First-principles data

| crystal | space group | case | theory | remark | result |
|---|---|---|---|---|---|
| GaCu3Ca2 | P63/mmc | (10-10) facet, 9.2 Å film | DFT-PBEsol | - | average DOS within approximately ±0.2 eV of the Fermi level 0.502 states/eV per atom |
| GaPtMg2Sr | I4mm | (100) facet, 8.7 Å film | DFT (r2SCAN) | - | average DOS within approximately ±0.2 eV of the Fermi level 0.523 states/eV per atom |
| Ti3Nb3GeSi2 | - | (10-10) film, about 12 Å thick (on the ordered crystal's own axes), with Pb for the outermost Si | DFT (r2SCAN) | - | average DOS within approximately ±0.2 eV of the Fermi level 0.682 states/eV per atom |
| Zn4CuAu2 | R-3m | (0001) facet, 13.6 Å film | hybrid DFT (HSE06) | - | average DOS within approximately ±0.2 eV of the Fermi level 0.219 states/eV per atom |
| AlZnMg3 | C2/m | (100) facet, 10.4 Å film | OFR2 | - | average DOS within approximately ±0.2 eV of the Fermi level 0.334 states/eV per atom |
| Al3Sc5 | P4/mmm | (110) facet, 4.4 Å film | DFT-PBEsol | - | average DOS within approximately ±0.2 eV of the Fermi level 1.544 states/eV per atom |
| SrMgGe3 | Cmcm | (110) surface, 8.5 Å film | MGGAC | - | average DOS within approximately ±0.2 eV of the Fermi level 0.277 states/eV per atom |
| Pd2CaPAs | I4mm | (100) facet, 6.3 Å film | DFT-PBEsol | - | average DOS within approximately ±0.2 eV of the Fermi level 0.379 states/eV per atom |
| RhLaGe | P63/mmc | (11-20) facet, 4.2 Å film | DFT (r2SCAN) | - | average DOS within approximately ±0.2 eV of the Fermi level 0.775 states/eV per atom |
| In2Rh3Mg | P-3m1 | (11-20) facet, 8.9 Å film | hybrid DFT (HSE06) | - | average DOS within approximately ±0.2 eV of the Fermi level 0.313 states/eV per atom |
| CaV2Ga4 | I4/mmm | - | rMS-RPBEl | - | average DOS within approximately ±0.2 eV of the Fermi level 0.633 states/eV per atom |
| NiPdCoFe | P4mm | - | DFT (r2SCAN) | - | average DOS within approximately ±0.2 eV of the Fermi level 0.750 states/eV per atom; avg. Fermi velocity v_F 3.766 10⁵ m/s; spin polarisation near the Fermi level -61.71 %; largest on-site spin moment 3.021 μ_B |
| GaZn2Rh | P63/mmc | (11-20) facet, 10.4 Å film | GAM | - | average DOS within approximately ±0.2 eV of the Fermi level 0.437 states/eV per atom |
| Au5Ta | Amm2 | (010) facet, 7.0 Å film | hybrid DFT (HSE06) | doubtful | average DOS within approximately ±0.2 eV of the Fermi level 0.264 states/eV per atom |
| Sn2In2Mg5 | - | thin film exposing the (001) face, about 12 Å thick (on the ordered crystal's own axes), with Cd for the outermost In | DFT (LDA) | doubtful | average DOS within approximately ±0.2 eV of the Fermi level 0.311 states/eV per atom |
| dirubidium chromium tetrachloride | I4/mmm | (100) facet, 9.9 Å film | r2SCAN+rVV10 | - | average DOS within approximately ±0.2 eV of the Fermi level 0.133 states/eV per atom; spin polarisation near the Fermi level 100 %; largest on-site spin moment 3.877 μ_B |